Simulation summary

| formula | system | method | remark | back bonds broken per computational cell |
|---|---|---|---|---|
| slab of AlN(0001) passivated with NH2 on ¾ of its uppermost Al atoms and NH3 on the remaining ¼, after one-for-one replacement of NH2 by Cl to a coverage of 3.0 Cl/nm² | 1.00 nm^2 surface supercell | r²SCAN+rVV10 | the polar slab has an unscreened field | 0.0 |